Compound & Space group & Case & Method & Remark & Formation energy [eV/atom] & measured \\
\hline
tetragonal PbZr$_2$CGe$_2$ & I$\bar{4}$m2, No. 119 & - & DFT (PBE) & doubtful: it includes the strain energy of another functional's geometry & 0.0 & - \\
trigonal ZrSiC$_2$ & P3m1, No. 156 & - & rev-vdW-DF2 & - & -0.1 & - \\
orthorhombic Tb$_3$Fe$_4$Sn$_4$ & Fmm2, No. 42 & - & DFT (PBE) & - & -0.2 & - \\
cubic MoRu$_2$Al & Fm$\bar{3}$m, No. 225 & - & DFT (PBE) & - & -0.3 & - \\
tetragonal HgBa$_2$Ca$_2$Fe$_3$O$_8$ & P4/mmm, No. 123 & - & DFT (PBEsol) & - & -2.0 & - \\
hexagonal CdInNH$_2$ & P$\bar{6}$m2, No. 187 & - & rev-vdW-DF2 & - & 0.7 & - \\
monoclinic GaAlP$_2$ & Cm, No. 8 & Cm ordering, 56% unlike pairs & LAK & doubtful: it includes the strain energy of another functional's geometry & -0.7 & - \\
trigonal PbIn$_4$Te$_7$ & P$\bar{3}$m1, No. 164 & - & DFT-LDA & doubtful: it includes the strain energy of another functional's geometry & -0.3 & - \\
rhombohedral Co$_2$PtNi$_2$ & R3m, No. 160 & - & PET-OMat-S (machine-learned potential) & - & 0.0 & - \\
cubic MnTe$_2$ & Fd$\bar{3}$m, No. 227 & - & PET-OMat-S (machine-learned potential) & - & -0.2 & MnTe2 (Pa-3): formation enthalpy -125.6 kJ/mol \\
orthorhombic HfCoRuSi$_2$ & Cmme, No. 67 & - & SCAN & doubtful: it includes the strain energy of another functional's geometry & -0.7 & - \\
tetragonal Sr$_2$TiOsS$_6$ & I4/m, No. 87 & - & LAK & doubtful: it includes the strain energy of another functional's geometry & -1.3 & - \\
orthorhombic GeSi$_2$S$_6$ & C222, No. 21 & - & DFT (PBEsol) & - & -0.3 & - \\
monoclinic RbMg$_4$YAs$_4$ & P2/m, No. 10 & - & MACE-MPA-0 (machine-learned potential) & - & -0.7 & - \\
tetragonal YScN$_2$ & P4/mmm, No. 123 & - & RPBE & - & -1.8 & - \\
Na3SrYSe4 & P-43m & - & DFT-LDA & doubtful: it includes the strain energy of another functional's geometry & -1.2 & - \\